{"compound": "SnGe2", "space_group": "Imma", "system": "(110) surface, 11.9 Å film, hydrogen-capped", "method": "r2SCAN", "EA [eV]": 3.68}
{"compound": "HfTeHI", "space_group": "R3m", "system": "neutral I vacancy, 28-atom cell", "method": "r²SCAN+D3(BJ)", "remark": "doubtful: the moment doesn't fit the electron count, so bands are partly filled on this k-mesh", "total magnetic moment per cell [μB]": 0.852, "maximum local spin moment [μB]": 0.045}